Calculated properties

ordered W$_{0.5}$Mo$_{0.5}$Ru (space group Pmmm) by revTPSS => density of states within about 0.2 eV of the Fermi level 1.029 states/eV per atom, mean Fermi velocity 4.900 10⁵ m/s
SrAg$_{4}$In intermetallic (space group F$\bar{4}$3m) by HISS+SOC => density of states within about 0.2 eV of the Fermi level 0.395 states/eV per atom
VNi$_{2}$Ag intermetallic (space group P4/mmm) by DFT-PBEsol => density of states within about 0.2 eV of the Fermi level 0.979 states/eV per atom
PtPd2Au (space group P4/mmm) by r²SCAN+rVV10 => density of states within about 0.2 eV of the Fermi level 1.119 states/eV per atom, mean Fermi velocity 3.509 10⁵ m/s
Zr$_{2}$PdCu intermetallic (space group P4/mmm) by r²SCAN+rVV10 => density of states within about 0.2 eV of the Fermi level 1.032 states/eV per atom, mean Fermi velocity 3.293 10⁵ m/s
FeCo$_{2}$Al$_{4}$ intermetallic (space group I4/mmm) by DFT-PBEsol => density of states within about 0.2 eV of the Fermi level 0.444 states/eV per atom, spin polarisation near the Fermi level 6.32 %, shear modulus (Hill average) 103.3 GPa, Young's modulus (Hill average) 255.4 GPa, elastic constant C11 291.4 GPa, elastic constant C12 98.81 GPa
VGeAs (space group I4mm) by r²SCAN+SOC => density of states within about 0.2 eV of the Fermi level 0.503 states/eV per atom, mean Fermi velocity 3.274 10⁵ m/s
Fe2Al3 (space group P-3m1), on the lattice of Fe2Ga3 by hybrid DFT (HSE06) => density of states within about 0.2 eV of the Fermi level 0.188 states/eV per atom, spin polarisation near the Fermi level -15.24 %, largest spin moment on one atom 2.769 μB
Ti$_{2}$AgPdGa$_{2}$ intermetallic (space group P$\bar{6}$m2), P = 12 GPa by hybrid DFT (HSE06) => density of states within about 0.2 eV of the Fermi level 0.448 states/eV per atom
HfMoS$_{3}$Te (space group P3m1), P = 1 GPa by rVV10 => density of states within about 0.2 eV of the Fermi level 0.663 states/eV per atom
D022 NbAl$_{3}$, -1.5% strain along the [100] axis, no transverse cell relaxation by DFT (r2SCAN) => density of states within about 0.2 eV of the Fermi level 0.143 states/eV per atom, energy relative to the unstrained cell 3.007 meV/atom, uniaxial stress, positive in tension -4.138 GPa
NbRh3In2 (space group P4/mmm) by DFT (r2SCAN) => density of states within about 0.2 eV of the Fermi level 0.526 states/eV per atom
ZrIrCoAl intermetallic (space group F$\bar{4}$3m), (001) in-plane biaxial strain of +2.4%, no out-of-plane cell relaxation by hybrid DFT (HSE06) => density of states within about 0.2 eV of the Fermi level 0.220 states/eV per atom, spin polarisation near the Fermi level 99.98 %, largest spin moment on one atom 1.666 μB, energy relative to the unstrained cell 20.82 meV/atom, mean in-plane stress, positive in tension 8.708 GPa
CaAgZnAl2 (space group Imm2) by AM05 => density of states within about 0.2 eV of the Fermi level 0.431 states/eV per atom
InGeGaTe$_{3}$ (space group I4mm), -1% biaxial strain parallel to (100) by DFT-PBEsol (remark: doubtful: the average over energy may be far from the value at the Fermi level itself, and can even change the other way) => density of states within about 0.2 eV of the Fermi level 0.397 states/eV per atom
cobalt germanide (CoGe) (space group Pnma), -3% biaxial strain parallel to (010) by DFT (LDA) => density of states within about 0.2 eV of the Fermi level 0.828 states/eV per atom